DFT results

We ran rev-vdW-DF2 on the step NH₃* + F* -> NH₂* + HF* over Ni/Si-terminated NiSi(010), axes b < a < c and found that its length of the breaking N-H bond in the transition state is 2.56 angstrom, its H-F separation at the saddle point for the nascent bond is 0.94 angstrom, its abs(ν_imag) at the TS, rigid slab is 329 cm^-1, its Q_ads^TS (Bader, net) is -0.80 e and its ΔZPE‡ (forward) is -0.14 eV.

When the step NH₃* + F* -> NH₂* + HF* over Al-terminated D0₂₃ ZrAl₃(110) is calculated with rev-vdW-DF2, the length of the breaking N-H bond in the transition state is 1.60 angstrom, the H-F separation at the saddle point for the nascent bond is 0.99 angstrom, the abs(ν_imag) at the TS, rigid slab is 180 cm^-1, the Q_ads^TS (Bader, net) is -0.92 e and the ΔZPE‡ (forward) is -0.07 eV.